rev-vdW-DF2 run on Ta(HBr)(NH2)Br3 adsorbed on the N-terminated (10-11) surface of ε-TaN (remark: this method missed its lab check) finished: formation energy (against Ta(s), HBr(g), NH3(g) and H2(g)) = -7.20 eV